{"formula": "Rh3Zn2Zr", "sg": "P-3m1, #164", "case": "neutral Zn vacancy defect (site 1 of 3), simulation box of 36 atoms", "xc": "DFT-HSE06", "DOS within ~0.4 eV of E_F [states/eV per atom]": 0.316}